First-principles data

Li3Y3Pd2PtSi3 (space group No. 44); B3LYP; calculated energy gap 1.30 eV
ordered AgGe0.5Si0.5Te2 (space group No. 42), -1% uniaxial strain along [001]; HSE06; calculated energy gap 0.55 eV
Hf3PtS7Se (space group P3m1); DSH; calculated energy gap 1.24 eV
Hf2SnS4Te2 (space group No. 156); HSEsol; calculated energy gap 0.00 eV
CdZnTe2 (space group P-4m2); r2SCAN; calculated energy gap 1.34 eV
Rb2LiMnH6 (space group No. 164); GW (G0W0@r2SCAN); calculated energy gap 2.51 eV
Lu2ZnGe2 (space group No. 71), on the lattice of Lu2ZnSi2; HSE12s+SOC; calculated energy gap 0.00 eV
MgLi2SiTe4 (space group No. 121); PBEsol; calculated energy gap 1.46 eV
CBr4 (space group No. 36); PBE0; calculated energy gap 5.16 eV
BaSrCo4O8 (space group P-3); PBEsol; calculated energy gap 0.00 eV
CdI2-type SnSe2; HSE06; calculated energy gap 1.28 eV [experimental value: band gap = 1.02 eV]
Sn2BiSbTe5 (space group No. 1); HSEsol; calculated energy gap 0.00 eV